Computed values

monoclinic TaNbO₅ [Pm, monoclinic] was studied in LDA, where its mean atomic volume equals 13.5 Å3/atom.

Within PBE+U, monoclinic CaLaV₂O₆ [P2₁, monoclinic] is found to have a mean atomic volume of 11.9 Å3/atom.